Computed values

[RPBE//rev-vdW-DF2] the reaction SiH2I2* → SiH2I* + I* on Si-terminated CoSi2(111) precovered with 3.4 (EtCp) per nm², 1.49 nm² cell (remark: the layer rearranges into a higher form than its reference, and a lower one may exist; the layer has a lower arrangement that the search missed; a lower path may have been missed; no saddle, and the path may rise further): maximum energy along the proposed path relative to the separately adsorbed products = 2.94 eV
[rev-vdW-DF2] decomposition of adsorbed MoF6 to adsorbed MoF5 and adsorbed F on silicon-terminated tetragonal MoSi2(112) with 14.5 preadsorbed fluorine atoms per square nanometer, cell cross-section 1.24 nm^2 (remark: this method missed its lab check on clean surfaces' barriers; the surface itself rearranges; the layer rearranges into a lower form than its reference; an adsorbed state may be short-lived; it may split as it lands; the layer has a lower arrangement that the search missed; counts from the reactant's rearranged layer; the top may be too high, as its layer is in a higher form than the reactant's; may include a further rebuilding of the surface; no saddle was found on the path): maximum energy along the proposed path relative to the separately adsorbed products = 0.62 eV
[rev-vdW-DF2] the reaction HI* → H* + I* on Si-terminated NbSi2(10-12) precovered with 9.8 Si per nm², 1.53 nm² cell (remark: this method missed its lab check on clean surfaces' barriers; no saddle, as the path falls straight to the products; the top lies below the separated reactants or products): maximum energy along the proposed path relative to the separately adsorbed products = 1.54 eV, energy of the highest point on the proposed path relative to the gas-phase reactant = -0.41 eV